Calculated properties

formula	symmetry	case	theory	remark	result
Cu6TaO8(1 0 0) surface	I422	-	DFT-r2SCAN	-	work function 5.14 eV
In15IrSe16S8	Cm	-	r2SCAN+rVV10	-	magnetic moment 0.00 μB/atom
Ba2SrSeO6	Fm-3m	-	DFT-r2SCAN	-	magnetic moment 0.00 μB/atom
Tl3TaSe2S2(0 1 0) surface	Fmm2	-	r2SCAN+rVV10	-	semilocal electron affinity 2.96 eV; semilocal ionisation energy 5.17 eV
Ca2HgZnS4	I-42m	neutral Zn vacancy, Zn-rich	DFT-r2SCAN	-	formation energy 3.85 eV
PbTe2	I4/mcm	-	r2SCAN+rVV10	-	formation energy -0.28 eV/atom
ilmenite-type TiSnO3(0001) surface	R-3	-	r2SCAN+rVV10	-	ionization potential 4.92 eV
Zr3NiGe2	Pnma	-	DFT-r2SCAN	-	magnetic moment 0.00 μB/atom
Ta4AlC3	P63/mmc	dilute Ca solute	DFT-r2SCAN	-	heat of solution of Ca 0.23 eV; heat of solution of Ca at saturation 1.00 eV; change of volume by one atom of Ca 5.6 Å³
BaSr5O6	C2/m	-	DFT-r2SCAN	-	bulk modulus 89 GPa
Cu2ZnSnTe2Se2(1 0 0) surface	C2	-	r2SCAN+rVV10	-	ionization potential 4.85 eV
alpha-Ta	-	-	DFT-r2SCAN	-	mean energy of a set of vacancies 3.12 eV
Bi3InTe6	R3m	-	rev-vdW-DF2	-	volume 33.9 Å³/atom
Sr2CaZr3O9	P4/mmm	-	r2SCAN+rVV10	-	volume 14.1 Å³/atom
Be8PbSi8Sb15	C2	-	DFT-PBEsol	-	computed band gap 0.00 eV
Lu2MgSe4	Fd-3m	-	DD-r2SCANH with spin-orbit coupling	-	excess of the least direct gap over the band gap by DD-r2SCANH 0.00 eV
NbGaGe	Cmcm	-	DFT-r2SCAN	-	elongation of the equilibrium shape 1.1; flatness of the equilibrium shape 1.19; share of the equilibrium shape on its main form of face 29 %; mean surface energy of the equilibrium shape 1.44 J/m²; formation energy of a 5 nm particle -0.163 eV per atom; sphericity of the equilibrium shape 0.92
HfNiIr2	P4/mmm	-	DFT-r2SCAN	-	volume 14.5 Å³/atom
Y3C2	Fddd	-	DFT-PBEsol	-	shear modulus 58 GPa; Young's modulus 140 GPa
InS	P63/mmc	-	HSE06+D3	-	magnetic moment 0.00 μB/atom
6H-SiC	P63mc	Al on Si's site	the study of a defect (r2SCAN, against HSE06's band edges, with one trapped carrier's self-interaction removed)	-	defect's formation energy in mid-gap, under the growth that favours it 0.72 eV
Ba2SrTi2O7	I4/mmm	-	DFT-r2SCAN	-	density 5.69 g/cm³; energy above competing phases 10 meV/atom; cohesive energy 6.27 eV/atom
YZrN2	R-3m	C_i defect	DFT-r2SCAN	with one N atom pushed out of its site	binding energy of one added C atom -3.55 eV; volume that one added C atom takes up 12.8 Å³
Ag2GeSe2S	Cmc21	-	the study of doping limits (r2SCAN, against HSE06's band edges)	-	p-type doping limit above the valence-band top -0.17 eV
La5Sn2Te2	Cmce	(100) surface	RPBE	-	adsorption energy of H by RPBE -0.75 eV; adsorption energy of OH by RPBE -2.12 eV; adsorption energy of H less that of OH by RPBE 1.37 eV
Pt3ZnB	R-3m	-	DFT-r2SCAN	-	magnetic moment 0.00 μB/atom
Ba3PdCd3	Imm2	-	DFT-PBEsol	-	volume 33.7 Å³/atom
Bi5Ta3O15	Pnc2	-	G0W0@r2SCAN	-	computed band gap by G0W0 3.14 eV
BiMg2O2(AsO4)	Cmcm	-	G0W0@r2SCAN (with r2SCAN's spin-orbit coupling added)	-	computed least direct gap by G0W0 with spin-orbit coupling 5.41 eV; computed excess of the least direct gap over the band gap by G0W0 with spin-orbit coupling 0.00 eV
BeNi7C32O32	R3	-	G0W0@r2SCAN	-	computed least direct gap by G0W0 with spin-orbit coupling 3.81 eV; computed excess of the least direct gap over the band gap by G0W0 with spin-orbit coupling 0.00 eV
CaHfSi2O7	C2	neutral O vacancy	DFT-r2SCAN	-	change of the net moment by a vacancy 0.00 μB
Li5Zn2Ge2	P-3m1	-	DFT-r2SCAN	-	magnetic moment 0.00 μB/atom